Computed values

| compound | symmetry | theory | result |
|---|---|---|---|
| LiSc$_3$O$_4$ | #221 | DFT (PBEsol) | lowest plasma frequency of any direction 5.71 eV; highest plasma frequency of any direction 5.71 eV; root-mean-square Fermi velocity 8.00 10⁵ m/s; resistivity times mean free path 12.0 10⁻¹⁶ Ω m²; resistivity times mean free path, along the best axis 12.0 10⁻¹⁶ Ω m²; resistivity times mean free path, along the worst axis 12.0 10⁻¹⁶ Ω m² |
| YNbCo$_2$Ge$_2$Si$_2$ | #71 | r2SCAN meta-GGA | lowest plasma frequency of any direction 2.11 eV; highest plasma frequency of any direction 3.02 eV; resistivity times mean free path 23.9 10⁻¹⁶ Ω m²; resistivity times mean free path, along the best axis 17.8 10⁻¹⁶ Ω m²; resistivity times mean free path, along the worst axis 38.3 10⁻¹⁶ Ω m²; root-mean-square Fermi velocity 3.30 10⁵ m/s |
| SrInN | #129 | DFT (PBEsol) | lowest plasma frequency of any direction 1.86 eV; highest plasma frequency of any direction 4.42 eV; root-mean-square Fermi velocity 7.93 10⁵ m/s; resistivity times mean free path 29.0 10⁻¹⁶ Ω m²; resistivity times mean free path, along the best axis 21.6 10⁻¹⁶ Ω m²; resistivity times mean free path, along the worst axis 91.2 10⁻¹⁶ Ω m² |
| TlZrN2 | P63/mmc | r2SCAN meta-GGA | lowest plasma frequency of any direction 3.30 eV; highest plasma frequency of any direction 4.99 eV; root-mean-square Fermi velocity 4.53 10⁵ m/s; resistivity times mean free path 14.8 10⁻¹⁶ Ω m²; resistivity times mean free path, along the best axis 10.2 10⁻¹⁶ Ω m²; resistivity times mean free path, along the worst axis 19.2 10⁻¹⁶ Ω m² |